Simulation summary

[r2SCAN meta-GGA] monoclinic YHOSe (space group No. 11), (010) surface plane, 5.9 Å film: surface energy = 0.75 J/m²
[r²SCAN-L] tetragonal silver zinc aluminum selenide AgZn2AlSe4 (space group No. 121), Ga-on-Al substitution, 1 in 5 (remark: doubtful: it includes the strain energy of another functional's geometry): substitution energy = 0.79 eV
[PBEsol+DMFT] L12 TiPd3, Ru-on-Ti substitution, 1 in 8: largest lasting moment of a d shell in the paramagnet = 2.066 μB, largest instantaneous moment of a d shell = 2.323 μB
[DFT (PBEsol)] orthorhombic tungsten chromium boride W3CrB4 (space group No. 44), (100) surface plane, 7.7 Å film: density of states within about 0.2 eV of the Fermi level = 0.671 states/eV per atom
[PET-MAD-S 1.6 (machine-learned potential)] B2NP (space group R3m): elastic constant C44 = 179.2 GPa, Poisson's ratio (Hill average) = 0.208, Vickers hardness (empirical estimate) = 24.75 GPa, longitudinal speed of sound in a polycrystal = 11.87 km/s, transverse speed of sound in a polycrystal = 7.203 km/s, elastic Debye temperature = 1150 K
[rVV10] Cd5Zn2Se3Te4 (space group P1), Al substituting for Cd (site 5 of 5), 1 in 10 (remark: doubtful: it includes the strain energy of another functional's geometry): substitution energy = 0.28 eV
[DFT-LDA] δ-AuSn (space group No. 194), As-on-Au substitution, 1 in 16 (remark: doubtful: it includes the strain energy of another functional's geometry): substitution energy = 0.81 eV
[r²SCAN+D3(BJ)-ATM] orthorhombic LiCNS (space group No. 62), (010) surface plane, 7.3 Å film (remark: doubtful: the cells may differ in a second way, such as a distortion that only some of them made, so their differences needn't come from the stated change): calculated smallest direct gap = 4.700 eV